Calculated properties

According to r²SCAN+rVV10, monoclinic Y4PtTe2S in P2/m, #10 has an occupation n_5p per Te atom of 4.6, a band center ε_5p − EF of occupied Te states of -3.88 eV, an occupation n_3p per S atom of 4.7 and a band center ε_3p − EF of occupied S states of -5.10 eV.

At the r2SCAN level, cubic CoPd6Cu in Fm-3m, #225 shows an orbital-resolved DOS at EF for Co 3d (eV⁻¹ per Co atom) of 1.99, an orbital-resolved DOS at EF for Pd 4d (eV⁻¹ per Pd atom) of 0.98 and an orbital-resolved DOS at EF for Cu 3d (eV⁻¹ per Cu atom) of 0.28.

At the r2SCAN level, tetragonal YZr2Pd9 in P4/mmm, #123 shows a calculated band-gap energy of 0.00 eV.

According to r2SCAN, monoclinic K2Pt(CO3)2 in C2/m, #12 has a ⟨q_Bader⟩(K) of 0.88 e, a ⟨q_Bader⟩(Pt) of 0.91 e, a ⟨q_Bader⟩(C) of 2.33 e and a ⟨q_Bader⟩(O) of -1.22 e.